Calculated properties

At the LDA level, Bi substituting for Te in HgZn3Se3Te (space group P3m1) (1 in 4) (remark: doubtful: it includes the strain energy of another functional's geometry) shows a substitution energy E$_{sub}$ of 0.79 eV.

At the r²SCAN+SOC level, a neutral Pd vacancy (next to 10 Pd and 2 Ta) in monoclinic Ta-Pd compound TaPd$_{7}$ (space group C2/m) (32-atom supercell) shows a near-Fermi-level density of states (DOS, window half-width ≈ 0.4 eV) of 0.532 states/eV per atom.

According to r²SCAN+rVV10, Ge replacing Bi in monoclinic Ba$_{2}$BiSbO$_{6}$ (1 in every 4 substituted) has a substitution energy E$_{sub}$ of 0.84 eV.

At the PBEsol level, tetragonal Rh-Pt-Ni-Al compound RhPtNiAl$_{3}$ (space group P4mm) shows a near-Fermi-level density of states (DOS, window half-width ≈ 0.4 eV) of 0.389 states/eV per atom.

According to MGGAC, the neutral Cl self-interstitial in rhombohedral sodium lead manganese chloride Na$_{2}$PbMnCl$_{6}$ (space group R3) (30-atom supercell) has a cell spin magnetic moment of 14 Bohr magnetons and a largest on-site spin moment of 4.593 Bohr magnetons.

According to HSE06, a neutral Se vacancy in Y6C3Se2 (space group C2/m) (33-atom cell) has a near-Fermi-level density of states (DOS, window half-width ≈ 0.4 eV) of 0.357 states/eV per atom.

At the HSE06 level, W replacing Nb (site 3 of 4) in trigonal C1 N1 Nb2 (space group P3m1) (doped with 6.25% tungsten) shows a near-Fermi-level density of states (DOS, window half-width ≈ 0.4 eV) of 0.311 states/eV per atom.

According to PBEsol, Ti4AgC3 (space group P63/mmc) has a near-Fermi-level density of states (DOS, window half-width ≈ 0.4 eV) of 0.461 states/eV per atom.

At the r²SCAN level, the tetragonal C1 S3 Sc4(100) surface (space group I4/mmm) (slab thickness = 5.0 Å) shows a mean NN distance of 2.358 Å, a slab thickness d between the centres of the outermost atoms of 3.366 Å and a min. internuclear distance of 2.116 Å.

According to HSE06, a neutral In vacancy in V6MnIn (space group Pm-3) (32-atom cell) has a near-Fermi-level density of states (DOS, window half-width ≈ 0.4 eV) of 0.849 states/eV per atom.

According to PBEsol, a neutral Ga-on-As antisite (site 3 of 4) in triclinic Al1 As4 Ga6 Sb3 (space group P1) (28-atom supercell) has a calculated energy gap between occupied and unoccupied states of 0.000 eV.

At the PBEsol level, tetragonal Mg-Ir-Zn compound Mg$_{6}$IrZn (space group I4/mmm) shows an elastic stiffness coefficient c$_{33}$ of 57.69 GPa, an elastic stiffness coefficient c$_{44}$ of 60.10 GPa and a Hill-averaged Poisson ratio of 0.282.

According to HSE06, tetragonal Cu-Zn-Al compound Cu$_{4}$Zn$_{4}$Al (space group I4/mmm) has a calculated energy gap of 0.00 eV.

At the HSE06 level, Ca substituting for Mg in MgO2 (space group Pa-3) (1 in 16) (remark: doubtful: it includes the strain energy of another functional's geometry) shows a substitution energy E$_{sub}$ of -0.09 eV.

According to HSE06, Ge replacing Ga in niobium gallium carbide MAX phase (1 in every 8 substituted) has a near-Fermi-level density of states (DOS, window half-width ≈ 0.4 eV) of 0.319 states/eV per atom.

At the SOGGA11 level, the neutral Fe self-interstitial in trigonal Fe1 O6 Ra1 Te1 (space group P312) (relative to the pure elements, supercell of 27 atoms) (remark: doubtful: it includes the strain energy of another functional's geometry) shows an energy of formation of 3.51 eV.

At the HSE06 level, trigonal titanium bismuth arsenide Ti$_{6}$Bi$_{2}$As (space group P31m) shows a near-Fermi-level density of states (DOS, window half-width ≈ 0.4 eV) of 0.572 states/eV per atom.

At the HSE06 level, the (001) surface of Na4SnSe4 (space group P-421c) (7.3 Å film) shows an ionization energy of 6.31 eV.

At the r²SCAN level, a neutral S vacancy (next to 1 Hf and 2 Zr) in a sheet of Hf1 S3 Se3 Zr2 (27-atom supercell) shows a WF of 4.88 eV.

According to PBEsol, monoclinic Al3 In1 P3 Sb1 (space group Pm) (remark: doubtful) has a mean electronic dielectric constant ε$_{∞}$ of 10.20 and a static refractive index n(0) averaged over directions of 3.194.

According to r²SCAN+rVV10, the orthorhombic Nb-Ru-Ni-Al compound NbRu$_{3}$Ni$_{2}$Al$_{4}$(010) surface (space group Amm2) (slab thickness = 6.3 Å) has a near-Fermi-level density of states (DOS, window half-width ≈ 0.2 eV) of 0.625 states/eV per atom.

According to r²SCAN+rVV10, a sheet of Pt3TeSe5 (space group R3) (2 layers) (remark: doubtful) has an ionization energy of 5.36 eV.

At the r²SCAN+SOC level, a neutral S-on-Se antisite in Cd3ZnS3Se (space group Amm2) (32-atom cell, from the pure elements) (remark: doubtful: it includes the strain energy of another functional's geometry) shows an energy of formation of -0.28 eV.

According to PBEsol, the hexagonal Mg-Mn-Ga compound Mg$_{6}$MnGa$_{2}$(10$\bar{1}$0) surface (space group P$\bar{6}$2m) (slab thickness = 20.8 Å) (remark: not the ground state) has a surface energy γ of 0.83 J m⁻².